Simulation summary

## ordered AlAs0.25Sb0.75(11-20) surface (No. 160), 4.3 Å film
r²SCAN results
CBM depth below vacuum: 3.65 eV

## hafnium tantalum selenide (HfTaSe4), two-dimensional crystal
GGA-PBE results
work function Φ: 4.81 eV

## Sn2CGe (No. 160)
GGA-PBEsol results
remark: without LO-TO splitting
highest optical phonon frequency at Γ: 524 cm⁻¹

## Ir-Rh-Cu compound IrRhCu6 (No. 187), neutral antisite Rh on the Cu sublattice (RhCu) (site 1 of 2), 24-atom cell
r2SCAN+rVV10 results
density of states N(E) averaged over approximately EF ± 0.4 eV: 0.837 states/eV per atom